Simulation summary

Within PET-OMat-S (machine-learned potential), LaMnCu2 (space group P4/mmm, tetragonal) (remark: not the ground state) is found to have a modulus of rigidity (Hill average) of 22.93 GPa, a VRH Young's modulus of 61.78 GPa, a stiffness matrix element C11 of 72.88 GPa, a stiffness matrix element C12 of 60.14 GPa, a stiffness matrix element C13 of 58.31 GPa and a stiffness matrix element C33 of 125.1 GPa.
Sc2InN3 (space group P-3m1, trigonal) was studied in PBEsol, where its modulus of rigidity (Hill average) equals 126.0 GPa, its VRH Young's modulus equals 312.2 GPa, its stiffness matrix element C11 equals 398.2 GPa, its stiffness matrix element C12 equals 109.4 GPa and its stiffness matrix element C13 equals 99.32 GPa.
HfGeO4 (hafnium germanate) (space group I41md, tetragonal) was studied in MACE-MPA-0 (machine-learned potential), where its modulus of rigidity (Hill average) equals 92.66 GPa, its VRH Young's modulus equals 238.3 GPa, its stiffness matrix element C11 equals 356.1 GPa, its stiffness matrix element C12 equals 20.34 GPa, its stiffness matrix element C13 equals 135.3 GPa and its stiffness matrix element C33 equals 423.8 GPa.
Within MACE-MPA-0 (machine-learned potential), VFe5Sn2Ge2 (space group Cm, monoclinic) is found to have a modulus of rigidity (Hill average) of 43.68 GPa and a VRH Young's modulus of 112.6 GPa.